Ru2Ge3 in P-4c2 by PBEsol => calculated energy gap 0.34 eV [measured: band gap 0.34 eV (tetragonal (high-temperature), high-temperature phase, from resistivity, resistivity vs temperature)]
Cd4As2Br3 in Pa-3, no. 205, on the r2SCAN+rVV10 structure by r²SCANh => calculated energy gap 1.98 eV